Calculated properties

| Formula | System | Method | Remark | Energy required for removal at the least strongly held site found, any ligands being taken from the surface [eV] |
|---|---|---|---|---|
| Si(110), with one H on each top Si atom, after replacing 7.2 H per nm² by I | removal of one surface atom as SiI(g), 1.25 nm² cell | RPBE//r2SCAN+rVV10 | not checked against measurements; a rebuilt layer, which a real surface needn't reach; an upper bound | 3.74 |